Formula, Symmetry, Functional, Result
Rb2Cs2TeSe, "P4mm, #99", r2SCAN+rVV10, tellurium 5p occupation number per atom 5.4; mean energy of the filled tellurium 5p states measured from the valence band edge -0.31 eV; selenium 4p occupation number per atom 5.4; mean energy of the filled selenium 4p states measured from the valence band edge -0.29 eV
Cu2La2SrO6, "I4/mmm, #139", r2SCAN+U, lanthanum 5d occupation number per atom 1.2; mean energy of the filled lanthanum 5d states measured from the valence band edge -2.56 eV; lanthanum 4f occupation number per atom 0.2; mean energy of the filled lanthanum 4f states measured from the valence band edge -1.74 eV; copper 3d occupation number per atom 9.2; mean energy of the filled copper 3d states measured from the valence band edge -3.72 eV
Zr6Sb2N, "C2/m, #12", DFT-r2SCAN, zirconium 4d occupation number per atom 3.1; E_F-referenced center of mass of the occupied Zr 4d partial DOS -1.91 eV; antimony 5s occupation number per atom 1.4; E_F-referenced center of mass of the occupied Sb 5s partial DOS -10.39 eV; antimony 5p occupation number per atom 3.6; E_F-referenced center of mass of the occupied Sb 5p partial DOS -3.74 eV
Gd2Co3Zn14, R-3m, DFT-r2SCAN, gadolinium 5d occupation number per atom 3.0; E_F-referenced center of mass of the occupied Gd 5d partial DOS -2.27 eV; gadolinium 4f occupation number per atom 7.0; E_F-referenced center of mass of the occupied Gd 4f partial DOS -5.41 eV; cobalt 3d occupation number per atom 8.0; E_F-referenced center of mass of the occupied Co 3d partial DOS -2.05 eV